DFT results

[optB88-vdW//r²SCAN+rVV10] clean (110) facet of W, reaction HfCp2Cl2 → Hf(C5H5)2Cl* + Cl* (HfCp2Cl2 = dichlorobis(cyclopentadienyl)hafnium) at a full inhibitor layer of butanethiol (bound by BuSH → C4H9S* + ½ H2; 6.1 per nm²), less one molecule per cell,, 1.48 nm² cell (remark: not checked against measurements; a product has no bond to the surface, and might desorb; the reference layer relaxed to a lower form): reaction energy (from the separated reactants to the adsorbed products) = 0.49 eV
[r²SCAN+rVV10] clean (10-10) facet of Ru, reaction Ru(EtCp)2 → C14H17Ru* + H* (by C-H scission; Ru(EtCp)2 = bis(ethylcyclopentadienyl)ruthenium), 0.92 nm² cell (remark: not checked against measurements; its electronic state is in doubt; r2SCAN+rVV10's magnetism here may be an artefact): reaction energy (from the separated reactants to the adsorbed products) = -4.17 eV
[rev-vdW-DF2//r²SCAN+rVV10] amorphous Si3N4 with 4.3 NH2 and 4.3 NH per nm², carrying the product of N-H* + Ru(cymene)(chd) → N-Ru(cymene)(chd·H)*, reaction Ru(cymene)(chd·H)* + H2 → Ru(chd·H)(H2)* + cymene (with the co-reactant's H-H bond parted), 1.16 nm² cell (remark: not checked against measurements; its edge-sharing tetrahedra may be unusually reactive; one patch of a glass that a learned potential made; the reference surface relaxed to a lower form; the slab has a lower form; the surface rearranged as it relaxed): reaction energy (from the separated reactants to the adsorbed products) = -0.44 eV, reaction energy (from the separated reactants to the separated products) = 0.30 eV, desorption energy of the gaseous product = 0.74 eV
[rev-vdW-DF2//r²SCAN+rVV10] Si(100)-(2×1), with one H on each dimer atom, carrying the product of MoOF4 → MoOF4* (with new covalent bonds, with further changes of bonds), reaction MoF4(μ-O)* + H2 → MoHF3(μ-O)* + HF, 1.18 nm² cell (remark: not checked against measurements; other bonds change too; the precursor's own reaction is doubtful): reaction energy (from the separated reactants to the adsorbed products) = 0.38 eV, reaction energy (from the separated reactants to the separated products) = 0.66 eV, desorption energy of the gaseous product = 0.28 eV
[optB88-vdW//r²SCAN+rVV10] OH-terminated amorphous HfO2 (6.7 OH nm⁻²), reaction O-H* + HfCl4 → O-HfCl3* + HCl at a full inhibitor layer of 1,3-dimethylimidazol-2-ylidene (bound by IMe + H* → C5H9N2*; 0.8 per nm²), 1.19 nm² cell (remark: not checked against measurements; one patch of a glass that a learned potential made): reaction energy (from the separated reactants to the separated products) = -1.28 eV
[rev-vdW-DF2//r²SCAN+rVV10] clean (111) facet of Cu, reaction HfCl4 → HfCl3* + Cl* at a full inhibitor layer of 1-hexene (bound by BuCHCH2 → C6H11* + ½ H2; 2.7 per nm²), 1.48 nm² cell (remark: not checked against measurements; the inhibitors move aside, over an unknown barrier): reaction energy (from the separated reactants to the adsorbed products) = -0.62 eV
[rev-vdW-DF2//r²SCAN+rVV10] clean (111) facet of Ir, reaction HfCp(NMe2)3 → Hf(C5H5)(NMe2)2* + NMe2* (HfCp(NMe2)3 = (cyclopentadienyl)tris(dimethylamido)hafnium), 1.02 nm² cell (remark: not checked against measurements; the path is probably at a poor site): reaction energy (from the separated reactants to the adsorbed products, with the surface annealed) = -2.82 eV
[r²SCAN+rVV10] α-cristobalite SiO2(101) slab terminated with chlorine at 4.9 atoms/nm², reaction MoCl5 → MoCl4* + Cl* (opening one of the surface's Si-O bonds), 1.63 nm² cell (remark: not checked against measurements): reaction energy (from the separated reactants to the adsorbed products) = 1.44 eV
[rev-vdW-DF2//r²SCAN+rVV10] Mo(110) + (2×1)-O(3-fold hollow) at θ = 1/2, reaction [C4H9S]* + MoO2Cl2 → Cl* + [C4H9S]MoO2Cl at a full inhibitor layer of butanethiol (bound by BuSH → C4H9S* + ½ H2; 5.0 per nm²), 1.82 nm² cell (remark: not checked against measurements): reaction energy (from the separated reactants to the adsorbed products) = 0.86 eV
[optB88-vdW//r²SCAN+rVV10] bare TiN(100) slab, reaction Ru(tmm)(CO)3 → Ru(tmm)(CO)2* + CO* (Ru(tmm)(CO)3 = tricarbonyl(trimethylenemethane)ruthenium) at a full inhibitor layer of 1,3-dimethylimidazol-2-ylidene (bound by IMe → C5H7N2* + ½ H2; 3.4 per nm²), less one molecule per cell,, 1.78 nm² cell (remark: not checked against measurements; its electronic state is in doubt): reaction energy (from the separated reactants to the adsorbed products) = -0.30 eV
[rev-vdW-DF2//r²SCAN+rVV10] amorphous MoO3 surface bearing 4.1 OH groups per square nanometer, a model of the native oxide on Mo metal, reaction O-H* + Ru(EtCp)2 → O-Ru(EtCp)* + EtCpH (Ru(EtCp)2 = bis(ethylcyclopentadienyl)ruthenium) at a full inhibitor layer of 3-hexyne (bound by hexyne + H* → C6H11*; 2.7 per nm²), less one molecule per cell,, 1.46 nm² cell (remark: not checked against measurements; one patch of a glass that a learned potential made): reaction energy (from the separated reactants to the adsorbed products) = 0.03 eV
[r²SCAN+rVV10] AlN(0001), with NH2 on three in four of the top Al atoms and NH3 on the rest, carrying the product of N-H* + Ru(acac)3 → N-Ru(acac)2* + Hacac, reaction Ru(acac)2* + H2 → RuH(acac)* + Hacac, 1.00 nm² cell (remark: not checked against measurements; the gaseous product is hardly bound there; the polar slab has an unscreened field; the precursor's own reaction is doubtful): reaction energy (from the separated reactants to the adsorbed products) = 0.88 eV